Calculated properties

We ran r²SCAN+rVV10 on a neutral P atom on C's site in H-covered diamond(111) (simulation cell of area 0.88 nm²) (remark: a carrier lies partly on the slab's underside; charges from the smooth valence density) and found that its Bader charge of the P atom (in the top atomic layer) is 1.84 e and its Bader charge of the P atom (in the top atomic layer, without that site's H) is 1.61 e.
When an O atom (neighbours Ga at 1.80 Å (which has 4 O), Zn at 1.96 Å (4 O), In at 2.13 Å (5 O); 3.04 Å from the defect) at interstitial H (charge -1; as H on metal; nearest metals In at 1.7 Å, Ga at 2.5 Å, Ga at 3.1 Å, Ga at 3.1 Å and In at 3.2 Å) in amorphous In-Ga-Zn-O (In:Ga:Zn = 1:2:1) is calculated with LAK on r²SCAN geometries (remark: such values missed their lab check; a learned potential made the glass; usually not the lowest form at this charge), the quadrupole coupling C_Q of ¹⁷O is -3.71 MHz and the field-gradient asymmetry η is 0.71.
When a Zn atom (neighbours O at 2.01, 2.03 and 2.07 Å; H at 1.73 Å; nearest metal Zn at 3.06 Å; 1.73 Å from the defect) at an O vacancy holding one H (charge -1; as H on metal; the missing O was bonded to 1 In and 2 Zn; nearest metals Zn at 1.7 Å, In at 1.9 Å, Zn at 2.0 Å, Zn at 3.1 Å and Zn at 3.4 Å) in amorphous In-Zn-O with In:Zn = 1:1 is calculated with r²SCAN ΔSCF (remark: not checked against measurements; a learned potential made the glass; it may ionize in a larger cell; metals trap two of the electrons, and in HSE06 such forms are almost never as stable as charge +1; without the cell's charged background, about 0.2 eV higher per unit of positive charge), the core-level Zn 2p binding-energy shift (relative to its element's mean in the defect-free film) is 0.24 eV.
We ran r²SCAN on a C antisite on the Si site adjacent to a Cl dopant on a C site (CSi–ClC) in 4H-SiC (4H, q = +3, Si site (4 × C at 1.88–1.89 Å) + C site (4 × Si at 1.88–1.90 Å)) (remark: such values missed their lab check) and found that its initial-state C 1s binding-energy shift from the perfect crystal (one atom 1.2 Å from the defect's centre) is 5.07 eV, its initial-state C 1s binding-energy shift from the perfect crystal (one atom 2.0 Å from the defect's centre, the lower in value of 2 sorts there) is 2.30 eV, its initial-state C 1s binding-energy shift from the perfect crystal (mean over 2 atoms 2.0 Å from the defect's centre, the higher in value of 2 sorts there) is 2.37 eV and its initial-state C 1s binding-energy shift from the perfect crystal (one atom 3.3 Å from the defect's centre) is 1.38 eV.
When an O atom (bonded to 2 In, 1 Ga and 1 Zn; 2.73 Å from the defect) at an O vacancy (charge +2; the missing O was bonded to 3 In; nearest metals In at 2.4 Å, In at 2.5 Å, In at 3.0 Å, Zn at 3.1 Å and In at 3.2 Å) in amorphous In-Ga-Zn-O (In:Ga:Zn = 3:1:1) is calculated with HSE06 on r²SCAN geometries (remark: such values missed their lab check; a learned potential made the glass), the quadrupole coupling C_Q of ¹⁷O is 2.72 MHz.
We ran LAK on r²SCAN geometries on an O atom (bonded to 1 Ga and 2 Zn; 3.06 Å from the defect) at an O vacancy holding one H (charge +1; as H on metal; the missing O was bonded to 2 Ga and 1 Zn; nearest metals Ga at 1.9 Å, Zn at 2.0 Å, Ga at 2.5 Å, Ga at 2.5 Å and Zn at 3.5 Å) in amorphous Ga-Zn-O with Ga:Zn = 2:1 (remark: such values missed their lab check; a learned potential made the glass; includes a lasting rearrangement of the glass) and found that its quadrupole coupling C_Q of ¹⁷O is 4.83 MHz.
When the surface reaction CH3CH2I_ads → C2H5_ads + I_ads on Ru(0001) with 2.9 × 10¹⁴ cm⁻² of preadsorbed PF3 (A = 1.02 nm²) is calculated with r²SCAN+rVV10//rev-vdW-DF2 (remark: the same calculation in rev-vdW-DF2 missed its lab check on clean surfaces' barriers; any barrier to entering the layer is left out), the energy of the transition state relative to the gas-phase reactant is -1.32 eV.
We ran DD-PBE0 on HSE06 geometries on F on O's site next to N on O's site in monoclinic ZrO2 in P21/c (charge +1, spin 1/2, on the O site with 3 Zr at a mean 2.09 Å and the O site with 3 Zr at a mean 2.09 Å, about C1 symmetry, nucleus: O with 3 Zr at 2.04 to 2.18 Å, 2.73 Å from the atom with the most spin) (remark: this charge is never the stable one; the sign means little, as η is near 1) and found that its quadrupole coupling eQVzz/h of ¹⁷O is -0.77 MHz.
We ran r²SCAN on a C dopant on a N site adjacent to a Ga dopant on an Al site (CN–GaAl) in aluminum nitride AlN (global-minimum configuration found for each charge state) (remark: its two charges lie on unlike sites or axes; not checked against measurements) and found that its transition level above valence band (0/-1) is 1.20 eV, its pressure coefficient of the transition level's height above the valence band (0/-1) is 4 meV/GPa and its pressure coefficient of the transition level's depth below the conduction band (0/-1) is 38 meV/GPa.
We ran rev-vdW-DF2 on the band of the O-H stretch of OH bonded to Hf and Si (one mode per cell) at the reacting site after the step O-Hf(OMe)3* + H2O → O-Hf(OH)(OMe)2* + MeOH (earlier: Hf(OMe)4 monomer binds at O-H and loses OMe as MeOH) on hydroxylated α-cristobalite SiO2(101) (single silanols, 4.9 OH/nm²) (simulation cell of 1.6 nm²) (remark: such values missed their lab check in r2SCAN+rVV10; the product may have lower forms) and found that its harmonic wavenumber is 3575 cm-1.
When an Y dopant on a Hf site adjacent to the H interstitial (Y_Hf–H_i) in baddeleyite-type HfO2 (total magnetic moment 1 μB for q = -1 and 0 μB for q = -2, metastable configuration at q = -1) is calculated with DD-r²SCAN (remark: one charge is never the lowest (negative U); the pair isn't bound at some charges; such values missed their lab check), the emission width at 0 K (electron capture at charge -1) is 0.60 eV.
When the reaction SnH3* + H* → SnH2* + H2(g) (elimination from an adsorbed fragment; the group's H leaves with the other site's H) at the two atoms of one dimer (Si-SnH3 and Si-H) on otherwise H-covered Si(001)-2×1 (2.36 nm² cell) is calculated with RPBE//r²SCAN+rVV10 (remark: not checked against measurements), the reaction energy (to the separated products, at the best site found) is 0.90 eV.
We ran r²SCAN+rVV10 on the band of the twist of SiH2 bonded to N and O (one mode per cell) at the reacting site before the step O-H* + O-SiH2(NEt2)* → (O)2SiH2* + HNEt2 (earlier: SiH2(NEt2)2 binds at O-H and loses NEt2 as HNEt2) on a-InGaZnO4 (6.9 OH/nm²) (simulation cell of 1.2 nm²) (remark: such values missed their lab check in r2SCAN+rVV10; one small patch, and a learned potential made the glass) and found that its harmonic wavenumber is 840 cm-1.
When a Mn dopant on a Ti site (MnTi) in anatase TiO2 (charge -2, spin 5/2, about D2d symmetry, nucleus: Mn with 6 O at 2.05 to 2.19 Å, part of the defect and with the most spin) is calculated with r²SCAN on HSE06 geometries, the net spin on the atom (in its Voronoi cell) is 4.406 electrons.
When a Cd dopant on a Ga site adjacent to an O dopant on a N site (CdGa–ON) in gallium nitride GaN (global-minimum configuration found for each charge state) is calculated with HSE (remark: not checked against measurements), the change in formation energy at a hydrostatic volume change of -1.5% (charge 0) is 151 meV, the change in formation energy at a hydrostatic volume change of +1.5% (charge 0) is -148 meV, the change in formation energy at -2% biaxial strain in the (001) plane (charge 0) is 303 meV, the change in formation energy at +2% biaxial strain in the (001) plane (charge 0) is -322 meV, the change in formation energy at -1% strain under uniaxial stress along [100] in the most favourable orientation (charge 0) is 50 meV and the change in formation energy at +1% strain under uniaxial stress along [100] in the most favourable orientation (charge 0) is -56 meV.
We ran PBEsol + non-self-consistent spin-orbit coupling on rescaled r²SCAN geometries on a free-standing 0.8 nm thick (010) film of Ru2Si in Pnma (4 atomic layers, 300 K, current along [001]) (remark: not checked against measurements) and found that its ballistic conductance per width is 3.03 G₀/nm, its ballistic conductance per cross-sectional area is 0.294 ×10¹⁵ S/m², its ratio to the bulk's ballistic conductance per area is 0.577 and its ratio to the bulk's conductivity (at the same constant relaxation time) is 0.393.
When a Li dopant on a Ga site adjacent to an O monovacancy (LiGa–VO) in β-Ga2O3 (Ga site: 4-fold O coordination, mean distance 1.84 Å, O site: 3-fold Ga coordination, mean distance 1.91 Å, net moment 2 μB (q = +2) and 1 μB (q = +1)) is calculated with HSE (remark: the host also self-traps holes; such energies were too low in their lab check), the vertical photoionization energy (hole release from charge +2) is 1.89 eV.
When in-plane P diffusion at the Rh(111)/TiN(111) coincidence interface (N-terminated TiN) (16:13 supercell match, relative rotation 13.9°, with the strain (-0.4% and -0.4%) applied to TiN) is calculated with GGA-PBEsol (remark: the same calculation in r2SCAN missed its lab check; an idealized interface), the activation energy including any defect formation (along [-101]) is 1.27 eV, the activation energy including any defect formation (along [1-21]) is 1.27 eV, the activation energy in the easiest direction minus the bulk's is -1.24 eV and the activation energy in the easiest direction minus the bulk's, plus the segregation energy is -1.80 eV.
We ran r²SCAN on an Ag dopant on a Ga site (AgGa) in CuAu-I ordered InGaAs2 in P-4m2 (net charge -2 e, In/Ga ordering on alternate (001) planes, unlike the near-random real alloy) (remark: such values missed their lab check, which had only other elements; one k-point can split like atoms by about 0.3 eV) and found that its initial-state In 3d binding-energy shift from the perfect crystal (one atom 4.1 Å from the defect's centre) is -0.52 eV, its initial-state In 3d binding-energy shift from the perfect crystal (mean over 7 atoms 4.2 Å from the defect's centre) is -0.52 eV and its initial-state Ga 2p binding-energy shift from the perfect crystal (mean over 4 atoms 4.2 Å from the defect's centre) is -0.59 eV.
We ran PBE0-D3(BJ)//ωB97X-D3(BJ) on gas-phase ligand exchange between RhF6 and In(CH3)3 to form Rh(CH3)F5 and In(CH3)2F (remark: not checked against measurements; DFT didn't confirm the whole path) and found that its transition-state enthalpy at 298 K (relative to the separated reactants, quartet path, step 2 of 2) is -293.9 kJ/mol.
We ran B3LYP-D4/C-PCM on the first intermediate in the aqueous cleavage of the Si-O bond of SiH2(GeH3)-OH (a cluster model of SiGe) by HF (3 further explicit waters, etchant at 1 mol/L, associative path; at this point: adduct) and found that its Si-O distance (bond to the leaving group) is 1.878 Å, its Si-F distance (new bond) is 1.777 Å and its angle between the new bond and the bond to the leaving group is 179 degrees.
We ran r²SCAN+rVV10 on the band of the antisymmetric N-C stretch of CH3 bonded to N (the higher in wavenumber of 2 such; one mode per cell) at the reacting site after the step SiMe2(NMe2)2 → SiMe2(NMe2)* + NMe2* on adsorbate-free α-Al2O3(0001) (simulation cell of 1.4 nm²) (remark: other bonds also changed, which the equation doesn't show; the product may have lower forms) and found that its mean length of the stretching bonds is 1.443 Å and its Cartesian force constant between the bond's two atoms (along the bond) is 21.2 eV/Å².
We ran HSE06 on r²SCAN geometries on a Zn atom (bonded to 4 O; to 5 O without the defect; 2.22 Å from the defect) at an O vacancy holding one H (charge +1; as H on metal; the missing O was bonded to 4 Zn; nearest metals Zn at 1.7 Å, Zn at 2.0 Å, Zn at 2.2 Å, Zn at 2.7 Å and Zn at 3.2 Å) in amorphous Ga-Zn-O with Ga:Zn = 1:2 (remark: such values missed their lab check; a learned potential made the glass) and found that its quadrupole coupling C_Q of ⁶⁷Zn is 42.8 MHz.
When a Zn atom (bonded to 4 O; 3.54 Å from the defect) at interstitial H (charge +1; as a hydroxyl; nearest metals Zn at 2.5 Å, In at 2.6 Å, In at 2.7 Å, In at 2.9 Å and In at 3.1 Å) in amorphous In-Zn-O with In:Zn = 5:1 is calculated with HSE06 on r²SCAN geometries (remark: such values missed their lab check; a learned potential made the glass), the quadrupole coupling C_Q of ⁶⁷Zn is 19.6 MHz.
When the dissociative (e,2e) ionization of gas-phase Ta(SiH3)F4 to SiH3⁺ and neutral TaF4 is calculated with CCSD(T)//ωB97X-D3(BJ) (remark: not checked against measurements), the thermochemical threshold energy at 0 K is 10.41 eV.
We ran GGA-PBEsol on Mn diffusion along the coincidence interface of Cu(111) with bcc Ta(110) (near-coincidence match 14:10, rotated through 10.2°, Ta layer strained in plane by 3.1% and -2.7%) (remark: the same calculation in r2SCAN missed its lab check; an idealized interface; may depend on the cell's width) and found that its migration barrier of the pair of substitutional Mn and a vacancy on Cu sites (along [-101]) is 1.22 eV and its migration barrier of the pair of substitutional Mn and a vacancy on Cu sites (along [1-21]) is 1.22 eV.
When the reaction SiCl2* → SiCl* + Cl* on Si-terminated Mo3Si(110) precovered with 14.8 Si per nm² (1.35 nm² cell) is calculated with r²SCAN+rVV10//rev-vdW-DF2 (remark: not checked against measurements; an adsorbed state may be short-lived; the surface itself rearranges; the layer rearranges into a higher form than its reference, and a lower one may exist; the layer has a lower arrangement that the search missed), the reaction energy (each species adsorbed separately) is 0.05 eV.
When a bilayer of α-In2Se3-type Al2Se3 (fourfold side down) on α-In2Se3-type Al2Se3 (fourfold side up) in AcBbA AbBcA stacking (stacking written from the bottom layer up, anion sites capitalized) is calculated with optB86b-vdW (remark: not checked against measurements; sensitive to the choice of valence shells), the energy relative to AcBbA BcCaB stacking is 69.61 meV per unit cell and the interlayer spacing between the facing atomic planes is 3.891 Å.
We ran LAK on r²SCAN geometries on an O atom (bonded to 3 Ga; 3.44 Å from the defect) at interstitial H (charge -1; as H on metal; nearest metals Zn at 1.7 Å, Zn at 1.7 Å, Ga at 2.6 Å, Ga at 3.1 Å and In at 3.3 Å) in amorphous In-Ga-Zn-O (In:Ga:Zn = 1:4:1) (remark: such values missed their lab check; a learned potential made the glass; usually not the lowest form at this charge) and found that its quadrupole coupling C_Q of ¹⁷O is 5.76 MHz.
When the Mg interstitial (Mg_i) in 2H-MoS2 in P63/mmc is calculated with HSE (remark: a lower state may be missing; a less sure level; may be too deep; a charge may not be stable; this method missed its lab check), the transition level below conduction band (+2/+1) is 0.31 eV and the transition level below conduction band (+1/0) is 0.16 eV.
We ran ωB97M-V//ωB97X-D3(BJ) on the gas-phase dissociative electron attachment e⁻ + MgCp2(NH3) → MgCp2⁻ + NH3 (remark: not checked against measurements) and found that its thermochemical threshold energy at 0 K is 0.79 eV.
We ran rev-vdW-DF2//r²SCAN+rVV10 on the reaction Cd(HCOO)2* → Cd vacancy + Cd(HCOO)2(g) at a top Cd atom (originally bonded to 7 F) on (111) CdF2 (cell area 1.50 nm²) (remark: not checked against measurements; a state may be metastable) and found that its desorption energy of the etch product is 3.48 eV.